{"compound": "C at the coincidence interface of Al(111) with Al2-terminated α-Al2O3(0001)", "system": "one solute per 0.83 nm² of interface, lattice-matched at 3:1 surface cells with a 30° twist, mismatch strain of 2.8% and 2.8% taken up by Al2O3", "method": "GGA-PBEsol", "remark": "not checked against measurements; an idealized interface, with no sites tried inside the Al2O3; the interface's composition is only metastable; a lower, rearranged form isn't counted", "lowest segregation energy, referenced to an interstitial site in bulk Al (negative values favour segregation) [eV]": -0.46}
{"compound": "O-doped Σ3 (111)[1-10] symmetric tilt grain boundary of fcc Al", "system": "preferred interstitial site, areal solute density 1/0.83 nm⁻²", "method": "r²SCAN", "remark": "this method missed its lab check", "solute binding energy relative to an interstitial site in bulk Al, negative if bound [eV]": -0.01}
{"compound": "O at the coincidence interface of Al(111) with Ti-terminated TiN(111)", "system": "one solute atom per 0.90 nm², matched at 13:12 surface cells, rotated by 16.1°, TiN strained by -1.7% and -1.7%", "method": "GGA-PBEsol", "remark": "not checked against measurements; an idealized interface, with no sites tried inside the TiN", "lowest segregation energy, referenced to an interstitial site in bulk Al (negative values favour segregation) [eV]": -0.28}